compound, space group, method, result
BaSrPt2As2 (barium strontium platinum arsenide), P-3m1, r²SCAN+rVV10, absorptive part of the interband relative permittivity at 3 eV 4.1; absorptive part of the interband relative permittivity at 5 eV 6.0
La2NSe, R-3m, DFT-r2SCAN, absorptive part of the interband relative permittivity at 0.5 eV 0.12; absorptive part of the interband relative permittivity at 0.75 eV 12; absorptive part of the interband relative permittivity at 1 eV 18; absorptive part of the interband relative permittivity at 1.25 eV 7.6; absorptive part of the interband relative permittivity at 1.5 eV 3.4; absorptive part of the interband relative permittivity at 2 eV 1.3